{"formula": "C14 Laves phase Re2Lu", "case": "after r2SCAN structural relaxation", "xc": "LAK + Boltzmann transport with a constant mean free path", "remark": "not checked against measurements", "orbital MR (B ⊥ I, Bλ = 100 T nm, three-axis average) [%]": 1.7, "orbital MR (B ⊥ I, Bλ = 1000 T nm, three-axis average) [%]": 44, "longitudinal orbital magnetoresistance Δρ/ρ at Bℓ = 100 T nm, averaged over three axes [%]": 0.64, "longitudinal orbital magnetoresistance Δρ/ρ at Bℓ = 1000 T nm, averaged over three axes [%]": 10}